Task: estimate the non-SCC DFTB (tight binding) result for orthorhombic tridymite (SiO2) in C2221 (+1.2% biaxial strain in the (001) plane).
Answer: strain energy 0.940 meV per atom and mean biaxial stress (tension positive) 0.898 GPa

Task: estimate the PET-OMAD-S (machine-learned potential) result for GeCSe4 in Cc (+3.38% shear deformation between [100] and [010]).
Answer: strain energy 1.338 meV per atom and shearing stress 0.513 GPa